Simulation summary

Crystal  Symmetry  Case  Functional  Remark  Result
TiAl$_{3}$ intermetallic  I4/mmm  La diffusion via vacancies, on Al's site, paired with a vacancy of Al, rich limits set by the pure elements or spontaneous vacancies, ignoring other compounds  optB86b-vdW on r²SCAN geometries  the same calculation in r2SCAN missed its lab check; diffusion in real samples may be far faster  E$_{a}$ for diffusion, equilibrium c$_{v}$, Ti-rich 2.56 eV; E$_{a}$ for diffusion, equilibrium c$_{v}$, Al-rich 3.10 eV
titanium silicide (TiSi$_{2}$)  Fddd  Li diffusion via vacancies, on Si's site, paired with a vacancy of Si, axes a < b < c, rich limits set by the pure elements or spontaneous vacancies, ignoring other compounds  PBEsol on r²SCAN geometries  the same calculation in r2SCAN missed its lab check; diffusion in real samples may be far faster  E$_{a}$ for diffusion, equilibrium c$_{v}$, Ti-rich 2.54 eV; E$_{a}$ for diffusion, equilibrium c$_{v}$, Si-rich 3.55 eV
tungsten silicide (WSi$_{2}$)  I4/mmm  Pt diffusion via vacancies, on Si's site, paired with a vacancy of Si, rich limits set by the pure elements or spontaneous vacancies, ignoring other compounds  DFT-r2SCAN  this method missed its lab check; may not be converged with the cell's size; diffusion in real samples may be far faster  E$_{a}$ for diffusion, equilibrium c$_{v}$, W-rich 2.31 eV; E$_{a}$ for diffusion, equilibrium c$_{v}$, Si-rich 2.78 eV
iridium oxide (IrO$_{2}$)  P4$_{2}$/mnm  Cu diffusion via vacancies, on Ir's site, paired with a vacancy of Ir, rich limits set by the pure elements or spontaneous vacancies, ignoring other compounds  optB86b-vdW on r²SCAN geometries  the same calculation in r2SCAN missed its lab check; a structure wasn't relaxed in its final electronic state; diffusion in real samples may be far faster  E$_{a}$ for diffusion, equilibrium c$_{v}$, Ir-rich 7.42 eV; E$_{a}$ for diffusion, equilibrium c$_{v}$, O-rich 4.58 eV
NiAl intermetallic  Pm$\bar{3}$m  Ag diffusion via vacancies, on Al's site, paired with a vacancy of Al, rich limits set by the pure elements or spontaneous vacancies, ignoring other compounds  RPBE on r²SCAN geometries  the same calculation in r2SCAN missed its lab check; diffusion in real samples may be far faster  E$_{a}$ for diffusion, equilibrium c$_{v}$, Ni-rich 2.52 eV; E$_{a}$ for diffusion, equilibrium c$_{v}$, Al-rich 3.56 eV
Hf  P6$_{3}$/mmc  Cu diffusion via vacancies, on Hf's site, paired with a vacancy of Hf  optB86b-vdW on r²SCAN geometries  the same calculation in r2SCAN missed its lab check on differences between solutes  E$_{a}$ for diffusion, equilibrium c$_{v}$ 3.00 eV; E$_{a}$ for diffusion at constant c$_{v}$ 0.68 eV
Mo  Im$\bar{3}$m  Na diffusion via vacancies, on Mo's site, paired with a vacancy of Mo  PBEsol on r²SCAN geometries  the same calculation in r2SCAN missed its lab check on differences between solutes  E$_{a}$ for diffusion, equilibrium c$_{v}$ 4.00 eV; E$_{a}$ for diffusion at constant c$_{v}$ 1.01 eV
Os  P6$_{3}$/mmc  Co diffusion via vacancies, on Os's site, paired with a vacancy of Os  RPBE on r²SCAN geometries  the same calculation in r2SCAN missed its lab check on differences between solutes  E$_{a}$ for diffusion, equilibrium c$_{v}$ 5.61 eV; E$_{a}$ for diffusion at constant c$_{v}$ 2.54 eV